1. reaction Mo((CH3)3CN)2* → Mo(CH3C(CH2)(CH3)N)((CH3)3CN)* + H* on Mo(321): harmonic transition-state theory on r2SCAN+rVV10//rev-vdW-DF2 (remark: the same calculation in rev-vdW-DF2 missed its lab check on barriers) log10 k<sub>fwd</sub> (s⁻¹) at 200 °C 8.5, log10 k<sub>fwd</sub> (s⁻¹) at 300 °C 9.3, log10 k<sub>fwd</sub> (s⁻¹) at 400 °C 9.8, lg(k<sub>rev</sub>/s⁻¹) at 300 °C, site-normalised, unit coverages -1.6